beta-SiC, Ti replacing C, charge +2, Ti relaxed off the site, like an interstitial beside a vacancy, no free-carrier scattering by r2SCAN + T-matrix and Boltzmann transport (remark: this method missed its lab check on dopants that give free carriers; the defect's scattering is probably a little low; may not be converged in the phonon mesh) → defect density threshold for 10% suppression of κph at T = 300 K 2.4e+18 cm⁻³, defect density threshold for 50% suppression of κph at T = 300 K 4.4e+19 cm⁻³